Simulation summary

According to r2SCAN, FeCoB8(1 0 1) surface (Pmn21) has a surface energy per unit area of 1.75 J/m2.
At the r2SCAN level, Li3La(CN2)3(02-21) surface (R3c) shows a surface energy per unit area of 0.43 J/m2.
According to r2SCAN, TaCoB3(1 3 1) surface (Cmcm) (non-spin-polarized) has a surface energy per unit area of 2.23 J/m2.
According to RPBE, Cu6Sn5(1 1 -1) surface (C2/c) has a surface energy per unit area of 0.63 J/m2.
At the r²SCAN+rVV10 level, Zn2InSbN4(1 2 0) surface (Pmn21) shows a surface energy per unit area of 1.42 J/m2.
At the r2SCAN level, Ni4GeB(2 1 0) surface (Pnma) (non-spin-polarized) shows a surface energy per unit area of 1.82 J/m2.
According to r²SCAN+rVV10, CaBe2As2(2 0 1) surface (Pnma) (remark: may be polar) has a surface energy per unit area of 0.89 J/m2.
At the r2SCAN level, FeIrAl2(3 0 1) surface (I4/mmm) shows a surface energy per unit area of 2.16 J/m2.
According to r2SCAN, the (20-21) surface of TiMoC2 (P63/mmc) has a surface energy per unit area of 2.96 J/m2.
At the r2SCAN level, ordered Mg0.2Cd0.2Zn0.6O(0 1 0) surface (Pna21) shows a surface energy per unit area of 1.12 J/m2.
According to r2SCAN, TiTaO4(1 0 0) surface (I41md) has a surface energy per unit area of 0.86 J/m2.
At the r2SCAN level, ordered Hf1.5Ti0.5N(0 3 1) surface (Amm2) shows a surface energy per unit area of 2.25 J/m2.